Co1 Rh1 Ta1 [C2/m] was studied in r²SCAN, where its density of states within about 0.4 eV of the Fermi level equals 0.678 states/eV per atom, its highest zone-centre vibration of the computed cell equals 261.7 cm⁻¹ and its energy of mixing from TaRh2 and TaCo2 in the C2/m structure equals 52.05 meV/atom.
N3 Nb2 Ta1 [P-62c] was studied in LDA, where its density of states within about 0.4 eV of the Fermi level equals 0.161 states/eV per atom and its energy of mixing from TaN and NbN in the P-62m structure equals -8.321 meV/atom.
Within r2SCAN+SOC, Ag2 Al3 Sr1 [P6/mmm] is found to have a density of states within about 0.4 eV of the Fermi level of 0.269 states/eV per atom.
In1 Mg3 Pt2 [Pn-3m] was studied in MS-PBEl (remark: doubtful), where its density of states within about 0.4 eV of the Fermi level equals 0.385 states/eV per atom and its energy of mixing from PtIn2 and PtMg2 in the Fm-3m structure equals -26.83 meV/atom.
Within r2SCAN+D3(BJ), S7 Se1 Ti2 W2 [P3m1] (+1.5% (0001) biaxial strain) is found to have a density of states within about 0.4 eV of the Fermi level of 0.278 states/eV per atom, an energy relative to the unstrained cell of 6.661 meV/atom and a mean in-plane stress, positive in tension of 3.665 GPa.
WV3S8 [P-6m2] (on the lattice of WMo3S8) was studied in HLE17, where its density of states within about 0.4 eV of the Fermi level equals 0.137 states/eV per atom, its spin polarisation near the Fermi level equals 73.22 % and its largest spin moment on one atom equals 1.423 μB.
C2 Ti3 V1 [P63/mmc] was studied in rev-vdW-DF2, where its density of states within about 0.4 eV of the Fermi level equals 0.753 states/eV per atom.
NiSi2 (nickel disilicide) [Cmce] was studied in TM, where its density of states within about 0.4 eV of the Fermi level equals 0.301 states/eV per atom.
Within OFR2, Ce1 Ga6 Ir2 La1 [Amm2] is found to have a density of states within about 0.4 eV of the Fermi level of 1.128 states/eV per atom and an energy of mixing from LaIrGa3 and CeIrGa3 in the I4mm structure of 5.383 meV/atom.
Ge1 Ta1 Ti1 [P4/nmm] was studied in HISS, where its density of states within about 0.4 eV of the Fermi level equals 0.398 states/eV per atom.
B2 rhodium aluminide was studied in WC, where its density of states within about 0.4 eV of the Fermi level equals 0.337 states/eV per atom.
Within optB86b-vdW, Mo1 S6 Se2 Sn3 [P3m1] is found to have a density of states within about 0.4 eV of the Fermi level of 0.238 states/eV per atom.
Within AM05+SOC, HfFe5S6 [P-31m] (remark: not the ground state) is found to have a density of states within about 0.4 eV of the Fermi level of 0.998 states/eV per atom, a largest spin moment on one atom of 2.751 μB and a largest orbital moment on one atom, in size of 0.080 μB.
VAu5 [P2/m] (+1.5% biaxial strain in the (001) plane, other dimensions held) was studied in optB88-vdW, where its density of states within about 0.4 eV of the Fermi level equals 0.655 states/eV per atom and its largest spin moment on one atom equals 2.693 μB.
Mo2 S5 Se3 Ti2 [P3m1] was studied in BEEF-vdW, where its density of states within about 0.4 eV of the Fermi level equals 0.283 states/eV per atom.
O1 Sc2 [Fddd] was studied in MS-PBEl, where its density of states within about 0.4 eV of the Fermi level equals 0.625 states/eV per atom.